Calculated properties

Task: estimate the r2SCAN meta-GGA result for CaSnCl<sub>6</sub> (space group No. 149).
Answer: formation energy -1.70 eV/atom

Q: What does DFT (PBEsol) give for tetragonal platinum monosulfide?
A: The formation energy is -0.47 eV/atom.
In experiments on it, the formation enthalpy is -0.4375 eV/atom (298 K).